{"compound": "LiIn2S4", "space_group": "Fd-3m", "method": "r2SCAN+rVV10", "D_calc [g/cc]": 4.00, "formation energy with respect to competing phases [meV atom⁻¹]": 151, "cohesion energy [eV/atom]": 3.52, "DOS(E_F) [per eV per atom]": 0.54}
{"compound": "NbSe (01-12)", "space_group": "R-3m", "method": "DFT-r2SCAN", "γ_surf [J/m^2]": 0.1}
{"compound": "Li4Ag3Se", "space_group": "Cmcm", "system": "(170) surface", "method": "DFT-r2SCAN", "E_vac − E_F [eV]": 2.9}
{"compound": "Bi2Se3", "space_group": "Fddd", "method": "r2SCAN+rVV10", "remark": "with spin-orbit coupling", "formation energy with respect to competing phases [meV atom⁻¹]": 32}